Simulation summary

crystal  symmetry  system  functional  result
tetragonal UNi2Ge2  I4/mmm  +1% biaxial strain in the (100) plane  DFT (LDA)  electronic density of states near the Fermi level (within about 0.4 eV) 1.738 states/eV per atom; largest local magnetic moment (spin contribution) 1.727 μ_B
trigonal La3TiAl2O9  P-3m1  -  rMS-RPBEl  electronic density of states near the Fermi level (within about 0.4 eV) 0.236 states/eV per atom; spin polarisation in the vicinity of the Fermi level 78.76 %; largest local magnetic moment (spin contribution) 0.699 μ_B
monoclinic HfTaNb4B8  C2/m  +0.75% biaxial strain in the (001) plane  DFT-PBEsol  electronic density of states near the Fermi level (within about 0.4 eV) 0.251 states/eV per atom; elastic strain energy 2.412 meV atom⁻¹; average in-plane normal stress (+ tensile, − compressive) 5.013 GPa
pyrochlore Ca2Ru2O7  -  -  DFT (LDA)  electronic density of states near the Fermi level (within about 0.4 eV) 0.679 states/eV per atom
Nb4SO7  R3  -  DFT-r2SCAN  electronic density of states near the Fermi level (within about 0.4 eV) 0.606 states/eV per atom
BaTa4C6  P4/mmm  on the lattice of BaTa4O6  vdW-DF3-opt2  electronic density of states near the Fermi level (within about 0.4 eV) 0.543 states/eV per atom
orthorhombic Ni5Al  Pmmn  -  DFT-PBEsol  electronic density of states near the Fermi level (within about 0.4 eV) 1.347 states/eV per atom; spin polarisation in the vicinity of the Fermi level -23.13 %; VRH shear modulus G 93.36 GPa; Hill Young's modulus EH 244.3 GPa; largest local magnetic moment (spin contribution) 0.264 μ_B; Poisson's ratio (Voigt–Reuss–Hill average) 0.309
rhombohedral CaNi4O8  R-3m  -  DFT-PBEsol  electronic density of states near the Fermi level (within about 0.4 eV) 0.627 states/eV per atom; spin polarisation in the vicinity of the Fermi level 34.06 %; largest local magnetic moment (spin contribution) 1.157 μ_B
monoclinic BaGd2S3  C2/m  -  DFT-r2SCAN  electronic density of states near the Fermi level (within about 0.4 eV) 0.449 states/eV per atom; largest local magnetic moment (spin contribution) 7.083 μ_B
Cr2VNb2N5  P1  Cm order  DFT-r2SCAN  electronic density of states near the Fermi level (within about 0.4 eV) 0.310 states/eV per atom; spin polarisation in the vicinity of the Fermi level 25.42 %; largest local magnetic moment (spin contribution) 2.524 μ_B; E − E(C2/m ordering) 13.82 meV atom⁻¹
rhombohedral V3Cr4  R-3  at 2.5 GPa  DFT-r2SCAN  electronic density of states near the Fermi level (within about 0.4 eV) 0.855 states/eV per atom
AgMnTiS4  Imma  +3% biaxial strain in the (001) plane, other dimensions held  DFT-r2SCAN  electronic density of states near the Fermi level (within about 0.4 eV) 0.274 states/eV per atom; largest local magnetic moment (spin contribution) 3.926 μ_B; elastic strain energy 17.45 meV atom⁻¹; average in-plane normal stress (+ tensile, − compressive) 4.472 GPa